| compound | system | method | remark | result |
|---|---|---|---|---|
| C₆H₆* on the Mo/N-terminated β-Mo₂N(001) surface | - | optB88-vdW//rev-vdW-DF2 | the same calculation in rev-vdW-DF2 missed its lab check | adsorption energy, with more negative values meaning stronger binding -2.49 eV; formation energy relative to CH₄(g) and H₂(g) 3.79 eV |
| CHCOH* on Ru(101̄1) | - | optB88-vdW//rev-vdW-DF2 | the same calculation in rev-vdW-DF2 missed its lab check | adsorption energy, with more negative values meaning stronger binding -3.86 eV; formation energy referenced to gas-phase CH₄, H₂O and H₂ 1.57 eV |
| NH2 adsorbed on aminated monoclinic HfO2(001), with 3.8 bridging NH2 and 3.8 bridging OH per nm² | undissociated, 0.95 molecules/nm² | r²SCAN+rVV10 | not checked against measurements; the surface is metastable, as it has a lower form | Ead (negative values indicate attraction to the surface) -1.07 eV |
| H₂O on the Al/Rh-terminated (110) surface of RhAl | - | rev-vdW-DF2 | this method missed its lab check | adsorption energy, with more negative values meaning stronger binding -0.53 eV |
| RuO₄/freestanding 1L-MoS₂ with V_S in the top S plane at a concentration of 1 per 16 sites of that plane | undissociated, 0.72 molecules/nm² | rev-vdW-DF2//r²SCAN+rVV10 | not checked against measurements; at best metastable, as a reacted form is lower in r2SCAN+rVV10 | Ead (negative values indicate attraction to the surface) -0.38 eV |
| Si₂H₆ on clean Si(100)-p(2×2) with buckled dimers | undissociated, 0.85 molecules/nm² | r²SCAN+rVV10 | this method missed its lab check; at best metastable, as a reacted form is lower in r2SCAN+rVV10 | Ead (negative values indicate attraction to the surface) -0.63 eV |
| Al(CH3CH(CH3)O)I2 adsorbed on Al-terminated γ-TiAl(110) | - | RPBE//rev-vdW-DF2 | the same calculation in rev-vdW-DF2 missed its lab check; some starts fell apart, so it may be short-lived | adsorption energy, with more negative values meaning stronger binding -1.51 eV; E_form (ref. Al(s), CH₄(g), H₂O(g), HI(g), H₂(g)) -1.36 eV |
| Si₂H₆ on partially silylated alpha-cristobalite SiO₂(101) with 2.4 OSiMe3 and 2.4 OH per nm² | undissociated, 0.61 molecules/nm² | HSE06-D3//r²SCAN+rVV10 | not checked against measurements; one of several forms of this termination | Ead (negative values indicate attraction to the surface) -0.48 eV |
| N,N-dimethylsilylamine adsorbed on clean Mo(110) | undissociated, 0.89 molecules/nm² | r²SCAN+rVV10 | this method missed its lab check; at best metastable, as a reacted form is lower in r2SCAN+rVV10 | Ead (negative values indicate attraction to the surface) -3.34 eV |
| Ir(EtCp)(chd) adsorbed on Ir(211) precovered with 1.6 (EtCp) per nm² | 1.82 nm² cell, chd: 1,3-cyclohexadiene | optB88-vdW//rev-vdW-DF2 | the same calculation in rev-vdW-DF2 missed its lab check on clean surfaces | adsorption energy, with more negative values meaning stronger binding -2.91 eV |
| adsorbed OH on a fluorinated wz-ZnO (101̄0) surface carrying 11.9 F atoms per nm² | undissociated, 0.75 molecules/nm² | HSE06-D3//r²SCAN+rVV10 | not checked against measurements; the gap nearly closes, so it's sensitive to the cell and method; the surface is metastable, as it has a lower form; a bond of the surface opens | Ead (negative values indicate attraction to the surface) -0.60 eV |
| NH precursor or reactant on an unpassivated α-Al₂O₃(0001) surface | undissociated, 0.73 molecules/nm² | HSE06-D3//r²SCAN+rVV10 | not checked against measurements | Ead (negative values indicate attraction to the surface) -1.60 eV |
| HfCp2Cl2 adsorbed on diamond(100)-(2×1), with one H on each dimer atom | undissociated, 0.99 molecules/nm² | HSE06-D3//r²SCAN+rVV10 | not checked against measurements | Ead (negative values indicate attraction to the surface) -0.70 eV |
| HCl* on Si-terminated CoSi₂(111) precovered with 16.1 Si*/nm² | surface cell area 1.12 nm² | optB88-vdW//rev-vdW-DF2 | the same calculation in rev-vdW-DF2 missed its lab check on clean surfaces | adsorption energy, with more negative values meaning stronger binding -0.23 eV; E_ads − E_ads(clean surface), positive if weaker 0.02 eV |
| BH₃(ads) on clean Cu(111) | undissociated, 1.14 molecules/nm² | RPBE | the same calculation in r2SCAN+rVV10 missed its lab check; counts from the monomer, though the vapour can be largely dimers | Ead (negative values indicate attraction to the surface) -0.99 eV |
| HCOOH on β-Si₃N₄(0001) with surface coverages of 6.0 NH₂/nm² and 6.0 NH/nm² | undissociated, 0.67 molecules/nm² | r²SCAN+rVV10 | not checked against measurements | Ead (negative values indicate attraction to the surface) -0.76 eV |
| Al(CH₃)₃_ad on the mixed Al–Sc termination of Al₃Sc(111) already covered by Sc adatoms at an areal density of 10.3 nm⁻² | surface cell area 1.16 nm² | r²SCAN+rVV10//rev-vdW-DF2 | the same calculation in rev-vdW-DF2 missed its lab check on clean surfaces; the surface itself rearranges; may include the slab's own magnetism; the program warned about an electronic state | adsorption energy, with more negative values meaning stronger binding -2.85 eV; E_ads − E_ads(clean surface), positive if weaker -1.69 eV |
| SiH(NMe2)3 adsorbed on amorphous InGaZnO4 with 6.9 OH per nm² | undissociated, 0.86 molecules/nm² | r²SCAN+rVV10 | not checked against measurements; one small patch, and a learned potential made the glass; the surface is metastable, as it has a lower form; at best metastable, as a reacted form is lower in r2SCAN+rVV10 | Ead (negative values indicate attraction to the surface) -1.23 eV |
| H₂S adsorbate on a clean bixbyite Y₂O₃(111) slab | undissociated, 0.52 molecules/nm² | rev-vdW-DF2//r²SCAN+rVV10 | not checked against measurements; at best metastable, as a reacted form is lower in r2SCAN+rVV10 | Ead (negative values indicate attraction to the surface) -0.35 eV |
| NO adsorbed on a bare RuAl(110) slab | undissociated, 1.00 molecules/nm² | rev-vdW-DF2 | the same calculation in r2SCAN+rVV10 missed its lab check; at best metastable, as a reacted form is lower in r2SCAN+rVV10 | Ead (negative values indicate attraction to the surface) -2.86 eV |
| CH₃NH₂ adsorbed at the (011) face of PtSi with Si termination (axis convention b < a < c) | - | RPBE//rev-vdW-DF2 | the same calculation in rev-vdW-DF2 missed its lab check | adsorption energy, with more negative values meaning stronger binding -0.90 eV; formation energy referenced to gas-phase CH₄, NH₃ and H₂ 0.26 eV |
| GaMe3 adsorbed on fluorinated bixbyite In2O3(111), with 10.1 F per nm² | undissociated, 0.56 molecules/nm² | ωB97M-V//r²SCAN+rVV10 | not checked against measurements; one of several forms of this termination; at best metastable, as a reacted form is lower in r2SCAN+rVV10; a bond of the surface opens | Ead (negative values indicate attraction to the surface) -1.04 eV |
| HfCl₄ on anatase TiO₂(101) with a fluorinated surface of 5.2 terminal F and 5.2 bridging F per nm² | undissociated, 0.86 molecules/nm² | RPBE-D3//r²SCAN+rVV10 | not checked against measurements | Ead (negative values indicate attraction to the surface) -0.36 eV |
| H₂O adsorbed on a bare NiO(100) slab | undissociated, 0.73 molecules/nm² | rev-vdW-DF2//r²SCAN+rVV10 | not checked against measurements; no Hubbard U | Ead (negative values indicate attraction to the surface) -0.60 eV |
| SiMe2(NMe2)2 adsorbed on hydroxylated hexagonal La2O3(0001), with 10.0 OH per nm² | undissociated, 0.83 molecules/nm² | HSE06-D3//r²SCAN+rVV10 | not checked against measurements; one of several forms of this termination; the surface is metastable, as it has a lower form | Ead (negative values indicate attraction to the surface) -1.12 eV |
| H2O adsorbed on zinc-blende ZnS(110), with one H2S for each top Zn, a third of them split into SH and H | undissociated, 0.82 molecules/nm² | RPBE-D3//r²SCAN+rVV10 | not checked against measurements; the surface is metastable, as it has a lower form | Ead (negative values indicate attraction to the surface) -0.43 eV |
| HCHO* on Rh(211) | - | rev-vdW-DF2 | this method missed its lab check | adsorption energy, with more negative values meaning stronger binding -1.44 eV; formation energy referenced to gas-phase CH₄, H₂O and H₂ 0.90 eV |
| CH₃I* on W(110) | - | optB88-vdW//rev-vdW-DF2 | the same calculation in rev-vdW-DF2 missed its lab check | adsorption energy, with more negative values meaning stronger binding -1.20 eV; formation energy referenced to gas-phase CH₄, HI and H₂ -0.56 eV |
| BCl₃/hydroxylated m-ZrO₂(1̄11), bridging OH density 4.5 nm⁻² | undissociated, 0.75 molecules/nm² | RPA@PBEsol//r²SCAN+rVV10 | not checked against measurements; a bond of the surface opens | Ead (negative values indicate attraction to the surface) -2.38 eV |
| SiCl₄ on GaAs(110) with every top Ga capped by one OH and every top As capped by one H | undissociated, 0.74 molecules/nm² | r²SCAN+rVV10 | not checked against measurements; the surface is metastable, as it has a lower form; at best metastable, as a reacted form is lower in r2SCAN+rVV10 | Ead (negative values indicate attraction to the surface) -0.57 eV |
| Si₂H₆ on (2×1) Si₀.₅Ge₀.₅(100) with the dimer dangling bonds saturated by chlorine, one Cl per dimer atom | undissociated, 0.82 molecules/nm² | ωB97M-V//r²SCAN+rVV10 | not checked against measurements; one random arrangement of the alloy; at best metastable, as a reacted form is lower in r2SCAN+rVV10 | Ead (negative values indicate attraction to the surface) -0.28 eV |
| Al(EtCp)(CH3)2 adsorbed on Al/Co-terminated CoAl(110) | - | optB88-vdW//rev-vdW-DF2 | the same calculation in rev-vdW-DF2 missed its lab check; some starts fell apart, so it may be short-lived | adsorption energy, with more negative values meaning stronger binding -2.42 eV; formation energy referenced to solid Al and gas-phase CH₄ and H₂ 5.58 eV |